| compound | space group | functional | cell volume per atom [Å³/atom] |
|---|---|---|---|
| ordered CaTe0.2Se0.8 | Immm | PET-MAD-S 1.6 (machine-learned potential) | 27 |
| ordered InP0.25As0.25Sb0.5 | R3m | r2SCAN | 31 |
| CdLa2PbO6 | R3 | MACE-MPA-0 (machine-learned potential) | 16 |
| BaPdInSn2 | I4mm | r2SCAN+SOC | 27 |